First-principles data

We ran r²SCAN on hexagonal lanthanum trialuminide(0001) surface (P6_3/mmc, #194) and found that its WF is 2.71 eV. When the (111) surface of Mg2Co5SiB2 (P4/mbm) (no spin) is calculated with r²SCAN, the WF is 4.11 eV. We ran r²SCAN on the (10-10) surface of Hf5Ge3Si (P63/mcm) and found that its WF is 4.47 eV. When the (110) surface plane of monoclinic CoAl3 intermetallic (C2/m, #12) (spin polarization neglected) is calculated with r²SCAN, the WF is 4.40 eV. We ran r²SCAN on the (001) surface of ScTi5N3 (C2/m) and found that its WF is 3.35 eV. When tetragonal tantalum carbide(118) surface (I4/mmm, #139) is calculated with r²SCAN, the WF is 3.61 eV. Experimentally, TaC (Fm-3m) has a work function of 3.8 eV. We ran r²SCAN on orthorhombic lanthanum chromium boride LaCrB4(010) surface (Pbam, #55) and found that its WF is 3.32 eV. When the (11-20) surface of LiRhAl2 (R-3m) is calculated with r²SCAN, the WF is 3.85 eV. We ran r²SCAN on hexagonal Hf2SiC(10-10) surface (P6_3/mmc, #194) and found that its WF is 3.85 eV. When rhombohedral Zr2B3H(0001) surface (R-3m, #166) is calculated with r²SCAN, the WF is 4.03 eV. We ran r²SCAN on hexagonal iridium tin antimonide Ir2Sn2Sb(10-10) surface (P6_3/mmc, #194) and found that its WF is 4.69 eV. We ran r²SCAN on the (11-20) surface of MgTi6Ru7 (R-3) and found that its WF is 3.99 eV.